## AuAg3 [I4/mmm], Hg_Au defect, 1 of 8 replaced
r²SCAN results
DOS near EF (about ±0.4 eV): 0.256 states/eV per atom

## mitrofanovite Pt3Te4 [R-3m], Lu_Pt defect (next to 6 Te), 1 of 21 replaced
r²SCAN results
DOS near EF (about ±0.4 eV): 0.367 states/eV per atom

## SrPd3Au2 [P6/mmm], neutral Au_Pd defect, 36-atom host supercell
GGA-PBEsol results
DOS near EF (about ±0.4 eV): 0.547 states/eV per atom

## Sr2Au4Ga3Al [C222]
r²SCAN results
DOS near EF (about ±0.4 eV): 0.413 states/eV per atom

## Sr2Ir4InGe3 [P-4m2], neutral V_Ir defect (site 1 of 3), 30-atom host supercell
HSE results
DOS near EF (about ±0.4 eV): 0.365 states/eV per atom

## Co2PdPtNi5 [Cm]
r²SCAN results
DOS near EF (about ±0.4 eV): 0.970 states/eV per atom
spin polarization near the Fermi level: -72.60 %
Hill-averaged shear modulus GH: 88.48 GPa
polycrystalline Young's modulus (Hill): 233.0 GPa
maximum site-projected spin moment: 2.109 Bohr magnetons
ΔE_mix vs. C2/m Co2Pt2Ni5 and C2/m Co2Pd2Ni5: -2.721 meV/atom

## Ti2PtAl3 [P63/mmc], neutral Al-on-Pt antisite, 36-atom cell
GGA-PBEsol results
DOS near EF (about ±0.4 eV): 0.881 states/eV per atom
spin polarization near the Fermi level: -4.29 %
maximum site-projected spin moment: 0.270 Bohr magnetons

## HfCoAl [P31m], neutral Hf_Co defect (9-fold site), 27-atom host supercell
r2SCAN+rVV10 results
DOS near EF (about ±0.4 eV): 0.607 states/eV per atom

## Y3PtAl3Si2 [P-62m], neutral Y-on-Al antisite, 27-atom cell
HISS results
DOS near EF (about ±0.4 eV): 0.304 states/eV per atom

## NbMo3Se6Te2 [P1]
OFR2 results
DOS near EF (about ±0.4 eV): 0.322 states/eV per atom

## Cu4Te2S [P21/m], neutral N interstitial, 28-atom cell
r²SCAN results
DOS near EF (about ±0.4 eV): 0.472 states/eV per atom

## Ta3WCo8 [P3m1], Nb_Ta defect (next to 12 Co, 1 Ta and 3 W), 1 of 9 replaced
r²SCAN results
DOS near EF (about ±0.4 eV): 1.375 states/eV per atom

## B2 FeAl, Cd_Al defect, 1 of 16 replaced
GGA-PBEsol results
DOS near EF (about ±0.4 eV): 1.154 states/eV per atom
spin polarization near the Fermi level: -59.57 %
total spin moment ms of the cell: 11.57 Bohr magnetons
maximum site-projected spin moment: 0.870 Bohr magnetons

## MnCo3Se4 [P-43m], Cu_Mn defect, 1 of 4 replaced
GGA-PBEsol results
DOS near EF (about ±0.4 eV): 0.948 states/eV per atom

## Mo3RuCo2Si3 [P3m1], Ga_Si defect (next to 3 Co, 3 Mo, 1 Ru and 3 Si), 1 of 12 replaced
DFT-LDA results
DOS near EF (about ±0.4 eV): 0.605 states/eV per atom

## TaWMo3 [I4mm], Nb_W defect, 1 of 5 replaced
MS0 results
DOS near EF (about ±0.4 eV): 0.420 states/eV per atom

## ZrCu2Zn [Fm-3m], neutral Zr vacancy, 32-atom cell
GGA-PBEsol results
DOS near EF (about ±0.4 eV): 0.506 states/eV per atom

## Hf2RuAl3 [R-3m], neutral Al_Ru defect, 24-atom host supercell
rev-vdW-DF2 results
DOS near EF (about ±0.4 eV): 0.715 states/eV per atom

## Y2RhPd [P4/mmm], neutral V_Pd defect, 32-atom host supercell
r²SCAN results
DOS near EF (about ±0.4 eV): 0.551 states/eV per atom

## Y2ScGa2 [P4/mbm], neutral Sc vacancy, 30-atom cell
DFT-LDA results
DOS near EF (about ±0.4 eV): 1.053 states/eV per atom

## Sr2MgIr3Sb4 [P-4m2], neutral V_Sb defect (site 1 of 3), 30-atom host supercell
rMS-RPBEl results
DOS near EF (about ±0.4 eV): 0.558 states/eV per atom

## Ru2CuO6 [P42/mnm]
r²SCAN results
DOS near EF (about ±0.4 eV): 0.572 states/eV per atom

## MgAu5Al [P4/mmm], Cu_Au defect (12-fold site), 1 of 20 replaced
HSE results
DOS near EF (about ±0.4 eV): 0.254 states/eV per atom

## SrPdAu4 [P-6m2], neutral V_Au defect (6-fold site), 36-atom host supercell
GGA-PBEsol results
remark: doubtful
DOS near EF (about ±0.4 eV): 0.251 states/eV per atom